DFT results

| crystal | symmetry | case | method | remark | result |
|---|---|---|---|---|---|
| Sn3Zr2S4Se6 | No. 156 | - | r2SCAN+D3(BJ) | - | formation energy -1.0 eV atom⁻¹ |
| Zn3BeS2Se2 | No. 160 | - | DFT (PBEsol) | - | bulk modulus K 75 GPa |
| intermetallic Ti4Ni3 | No. 191 | - | MACE-MPA-0 (machine-learned potential) | - | V/N 14 Å³ per atom |
| C14H12N2O4 | No. 2 | at 6 GPa | sX-LDA | doubtful | electron effective mass m* 2.78 m_0 |
| intermetallic BaHg2 | No. 74 | - | BEEF-vdW | doubtful | V/N 35 Å³ per atom |
| Ag2Te2S | C2/m | - | HSE06 hybrid DFT | - | calculated Eg 0.0 eV |
| intermetallic Ir2Co5Ni3 | No. 156 | - | PET-OMat-S (machine-learned potential) | - | bulk modulus K 207 GPa |
| potassium tantalum aluminum oxide K2TaAlO6 | No. 123 | P4/mmm order with 33% unlike pairs | MACE-MPA-0 (machine-learned potential) | - | V/N 13 Å³ per atom |
| Sr3Ga3Si2SbO14 | P321 | - | DFT (PBEsol) | - | electron effective mass m* 0.43 m_0 |
| intermetallic Ti6CoPt | No. 139 | -2% biaxial strain in the (001) plane | r2SCAN meta-GGA | - | out-of-plane strain normal to (001) 2.786 % |
| titanium scandium bromide TiScBr6 | No. 148 | - | DFT (PBEsol) | - | magnetization M 0.1 Bohr magnetons per atom |
| lithium zirconium iridium silicide LiZrIrSi | No. 216 | - | DFT (PBEsol) | - | harmonic mean of the directional hole effective masses 0.676 m_0; Hill-averaged shear modulus GH 80.27 GPa; Young's modulus (Voigt–Reuss–Hill average) 208.2 GPa; C11 243.6 GPa; C12 134.3 GPa |